Simulation summary

r2SCAN+rVV10 predicts that K3Ac3PaS8 [R-3m, #166] has a number of electrons in occupied 5f states per Pa atom of 1.8, a VBM-referenced center of mass of the occupied Pa 5f partial DOS of -1.24 eV, a number of electrons in occupied 3p states per S atom of 4.7 and a VBM-referenced center of mass of the occupied S 3p partial DOS of -3.29 eV. DFT-r2SCAN gives Mn2FeRh3 [P4/mmm, #123] a mean Bader atomic volume of manganese of 10.5 Å3, a mean Bader atomic volume of iron of 10.2 Å3 and a mean Bader atomic volume of rhodium of 17.2 Å3. r2SCAN shifted to the HSE06 gap predicts that Sr2NiH6 [Cmce, #64] has a calculated absorption onset relative to the band gap of 0.05 eV, a direct absorption onset at α = 10 μm⁻¹ of 2.36 eV, an α_dir(589 nm) of 0.00 per μm and an ideal solar cell efficiency for a 0.5 μm thick absorber with direct absorption only of 15.3 %. r2SCAN+rVV10 gives RbPuH2Cl8 [P-1, #2] an electron effective mass for density of states calculations of 22 m0, a conduction-band effective DOS at 300 K of 2.6e+21 per cm³, an energy offset of the next same-spin conduction band of 0.19 eV, an energy separation to the opposite-spin conduction band minimum of 0.55 eV, a hole effective mass of 5.6 m0 and an effective mass of holes within the layers of 7.7 m0.